Computed values

Compound & Case & Theory & Remark & Equilibrium charge state for E$_F$ = E$_{VBM}$ of a-InGaZnO$_4$ [e] & Stable charge q with the Fermi energy at the amorphous InGaZnO$_4$ conduction-band edge [e] \\
\hline
near-interfacial V_O in an amorphous SiO$_2$/InGaZnO$_4$ bilayer, both layers amorphous & a-InGaZnO$_4$ side, 4.2 Å from interface 1, local coordination 1 Ga + 2 In & HSE06 hybrid DFT & one site in one model; shallow levels aren't counted; a nearby site is lower; a lower state of another sort isn't counted; a lower structure may be missing & 2 & 0.00 \\
an O vacancy with added NH near the interface of amorphous Al2O3 on amorphous InGaZnO4 & 0.6 Å into the amorphous Al2O3 from interface 1 & TASK & one site in one model; shallow levels aren't counted; the passivant doesn't stay bonded at the defect & 1 & 0.00 \\